Crystal & Symmetry & Case & Method & Remark & Minimum Ru–As interatomic distance in charge state -1 [Å] & Ru displacement from the ideal lattice site, charge state -1 [Å] \\
\hline
InAl3As4 & P-43m & Ru on Al's site, an ordered alloy & DFT (r2SCAN) & this charge state isn't settled & 2.44 & 0.00 \\